When a free-standing (101) film of 8 cation layers cut from tetragonal (P42/nmc) Hf0.5Zr0.5O2 (indexed on a 3.6 × 3.6 × 5.2 Å cell, Hf and Zr in alternate planes, bare) is calculated with one-shot HSE06 on r²SCAN+rVV10 orbitals and geometries (remark: not checked against measurements; the k-mesh can miss a band edge), the energy from the valence band maximum to the vacuum level (average of both surfaces) is 7.88 eV, the mean of the top- and bottom-surface EAs is 2.27 eV and the computed energy gap (counting any surface states) is 5.62 eV.
We ran r²SCAN+rVV10 on a free-standing (110) film of 4 cation layers cut from non-polar orthorhombic (Pbcn) HfO2 (indexed on a 4.9 × 5.7 × 5.2 Å cell, bare) (remark: not checked against measurements; the k-mesh can miss a band edge) and found that its energy from the valence band maximum to the vacuum level (average of both surfaces) is 6.80 eV, its mean of the top- and bottom-surface EAs is 1.93 eV and its computed energy gap (counting any surface states) is 4.87 eV.
When a vacuum-separated ZrO2 (011) slab containing 8 cation layers and constructed from the monoclinic structure (space group P21/c) (at -3% biaxial strain, bare) is calculated with r²SCAN+rVV10 (remark: the same calculation in HSE06 missed its lab check; the k-mesh can miss a band edge), the ionisation potential from the bulk valence band maximum averaged over the two faces is 7.50 eV.